DFT results

Task: estimate the r2SCAN+rVV10//rev-vdW-DF2 result for surface-bound CO on the (110) facet of molybdenum (supercell area of 1.12 nm²) (remark: a forced packing, past saturation; lies above a mixture of thinner and denser layers in rev-vdW-DF2).
Answer: mean energy of adsorption per adsorbed species at 15.2 nm⁻² (more negative = stronger binding, zero = unbound) -1.54 eV